DFT results

According to r2SCAN with half a core hole, an O atom (neighbours Ga at 1.85 Å (which has 4 O), Zn at 1.93 Å (4 O), In at 2.12 Å (4 O); 2.63 Å from the defect) at an O vacancy (charge +2; the missing O was bonded to 2 Ga; nearest metals Ga at 1.6 Å, Ga at 2.7 Å, Zn at 2.8 Å, Ga at 3.1 Å and In at 3.5 Å) in non-crystalline In–Ga–Zn oxide with [In]:[Ga]:[Zn] = 1:3:2 (broadening = 1 eV, energy calibrated to expt. ZnO peak) (remark: such values missed their lab check; a learned potential made the glass; includes a lasting rearrangement of the glass) has an onset of the O K-edge absorption (where the cross-section reaches 0.25 Mb) of 531.81 eV, a centroid of the O K-edge absorption (over 528 to 548 eV) of 538.69 eV, a peak energy of the O K-edge absorption (1st of 3 peaks) of 534.0 eV, a peak energy of the O K-edge absorption (2nd of 3 peaks) of 536.6 eV and a peak energy of the O K-edge absorption (3rd of 3 peaks) of 542.0 eV.
At the LAK with a full core hole on r2SCAN geometries level, an O atom (neighbours Ga at 1.88 Å (which has 5 O), Ga at 1.89 Å (4 O), Zn at 1.95 Å (5 O), Zn at 2.47 Å (5 O)) in amorphous gallium zinc oxide with an atomic Ga:Zn ratio of 1:1 (pristine, quenched model 7, 1 eV broadening, energies calibrated against the measured ZnO peak) (remark: such values missed their lab check; a learned potential made the glass) shows an onset of the O K-edge absorption (where the cross-section reaches 0.25 Mb) of 532.20 eV, a centroid of the O K-edge absorption (over 528 to 548 eV) of 539.06 eV, a peak energy of the O K-edge absorption (1st of 3 peaks) of 533.9 eV, a peak energy of the O K-edge absorption (2nd of 3 peaks) of 537.4 eV and a peak energy of the O K-edge absorption (3rd of 3 peaks) of 540.5 eV.